Computed values

r²SCAN+rVV10 predicts that Sn₃SSe₅ in Cm (remark: doubtful) has a harmonic average of the effective mass of holes over crystal directions of 0.454 m₀.